Calculated properties

MnAl (manganese aluminum) (P4/mmm), uniaxial [110] strain of +3% by PBEsol+SOC -> net magnetization 1.1 Bohr magnetons per atom
Ir5Mn (Pm), at 4 GPa by r2SCAN meta-GGA -> net magnetization 0.4 Bohr magnetons per atom
FeMg₆Ge₂ (P-62m), (11-20)-plane biaxial strain: -4.5% by BEEF-vdW -> net magnetization 0.2 Bohr magnetons per atom
NiGeO3 (R32), R32 order with 88% unlike pairs by r²SCAN+rVV10 (remark: not the ground state) -> net magnetization 0.4 Bohr magnetons per atom